Calculated properties

Calculations on TaNbRu2Co2Al2 (P-4m2) (2 + 2 superlattice) with MACE-MPA-0 (machine-learned potential) yield an E_form of -0.52 eV/atom.

With PBEsol, we obtain for monoclinic SrCaGe2N2 (No. 11) ((2,2) superlattice) a Debye temperature ΘD from the average sound velocity of 400.4 K.

Calculations on orthorhombic Cs2LaScCd2S6 (No. 38) ((2,2) superlattice) with PBEsol (remark: doubtful: two programs disagree under PBEsol) yield an orientationally averaged effective hole mass (harmonic average) of 1.351 m_e.

Calculations on rhombohedral ZnCdSe2 (No. 160) ((1,1) superlattice) with HSE06 yield a volume of 26.0 Å³ per atom.

Calculations on orthorhombic CaCu2O3 (No. 59) with HSE06 yield an E_form of -1.28 eV/atom.

Calculations on Ti2NbMo3 (C2/m) with PET-MAD-S 1.6 (machine-learned potential) yield a volume of 16.4 Å³ per atom.

With PBEsol, we obtain for monoclinic TlInSn2Bi2 (No. 6) ((1,1) superlattice) a ρ_calc of 9.538 g/cm3, a ⟨dNN⟩ of 3.366 Å, a lattice constant a of 5.974 Å, a b of 3.375 Å, a unit-cell edge length c of 8.418 Å and an angle between the a and c axes of the conventional cell of 91.07 °.

With HISS, we obtain for orthorhombic V4Mo2MnFe (No. 25) a calculated bandgap of 0.00 eV.

With r²SCAN, we obtain for Lu4Sb2BiAs (R-3m) (2 + 2 superlattice) a ρ_calc of 9.417 g/cm3, a ⟨dNN⟩ of 2.973 Å, a lattice constant a of 4.230 Å, a unit-cell edge length c of 83.78 Å, an average bond length from Bi to its 6 closest atoms of 3.072 Å and an average bond length from As to its 6 closest atoms of 2.896 Å.

Calculations on monoclinic WV2Re2Al (No. 6) ((2,2) superlattice) with rMS-RPBEl yield a density of states N(E) averaged over approximately EF ± 0.4 eV of 0.574 states/eV per atom.

With r²SCAN+rVV10, we obtain for TiV2MoN2 (Imm2) a density of states N(E) averaged over approximately EF ± 0.4 eV of 0.619 states/eV per atom.

Calculations on cubic PtSi2 (No. 225) with PBEsol yield a volume of 16.0 Å³ per atom.